* Al₂O₃ on the As-terminated In₀.₅Ga₀.₅As(001) surface, As dangling bond (backed by one Al, one Ga and one In) with added OH (charge -1; spin moment 1 μB; 0.1 Å into the In0.5Ga0.5As from the interface; nearest its centre are H at 1.2 Å, O at 1.3 Å and Al at 1.7 Å) in a stack: PBEsol on HSE06 geometries (remark: atoms' shifts narrowly missed their lab check; one small model of the interface; the alloy is an ordered stand-in; the passivant doesn't stay bonded at the defect; the defect has rebonded away from its first site) initial-state contribution to the defect-induced As 3d binding-energy shift of an atom 5.4 Å from the defect's center 0.52 eV